Simulation summary

formula, case, method, remark, result
Zn2SiO4 (amorphous), "reaction Zn-O + H2 → Zn-H + H-O of one molecule with one Zn-O bond, at one 2.01 Å bond picked for a low product, with the attacked Zn bonded to 5 O, and the leaving O to 1 Si and 2 Zn at angles of 95° and 140° to the bond, with the molecule beside it, before it reacts", r2SCAN+rVV10, a learned potential made the glass, Zn–O distance (attacked atom to leaving atom) 2.02 Å; separation between the Zn under attack and the incoming molecule's attacking H 2.78 Å; interatomic distance between the reacting molecule's attacking H and the migrating H 0.76 Å; d(O_leaving–H_transferred) 3.26 Å
Ga-Zn-O in the amorphous phase (Ga:Zn at. ratio 2:1), "O atom (bonded to 3 Ga; 3.25 Å from the defect) at an O vacancy holding one H (charge +1; as H on metal; the missing O was bonded to 2 Ga and 1 Zn; nearest metals Ga at 1.6 Å, Zn at 1.9 Å, Ga at 2.1 Å, Zn at 3.4 Å and Zn at 3.7 Å)", HSE06 on r2SCAN geometries, such values missed their lab check; a learned potential made the glass, nuclear quadrupole coupling constant C_Q of ¹⁷O 3.89 MHz